Crystal; Symmetry; System; Functional; Seebeck coefficient at 600 K and a carrier concentration of 1e+18 cm⁻³ [μV K⁻¹]; Seebeck coefficient at 600 K and a carrier concentration of 1e+19 cm⁻³ [μV K⁻¹]; Seebeck coefficient at 600 K and a carrier concentration of 1e+20 cm⁻³ [μV K⁻¹]; Seebeck coefficient at 600 K and a carrier concentration of 1e+21 cm⁻³ [μV K⁻¹]
KLaGeS4; P21; holes; HSE06 with spin–orbit coupling; 636; 438; 242; 58
trigonal lanthanum fluoride; -; valence-band holes; HSE06 with spin–orbit coupling; 740; 542; 347; 174